Calculated properties

According to DFT-r2SCAN, PdSc3O6 (R-3) has a maximum local spin magnetic moment μ_spin within a sphere of 1.26 Bohr magnetons. According to r²SCAN+rVV10, Cs3Ba2USe6 (C2/m, No. 12) has a maximum local spin magnetic moment μ_spin within a sphere of 1.35 Bohr magnetons. At the DFT-r2SCAN level, LaMnCuC (P4/nmm, No. 129) shows a maximum local spin magnetic moment μ_spin within a sphere of 2.55 Bohr magnetons. According to r²SCAN+rVV10, CsGdBeS3 (Cmcm, No. 63) has a maximum local spin magnetic moment μ_spin within a sphere of 6.95 Bohr magnetons and an energy difference E_non-AM − E_AM between the most stable non-altermagnetic and altermagnetic orders of -1.3 meV per magnetic atom.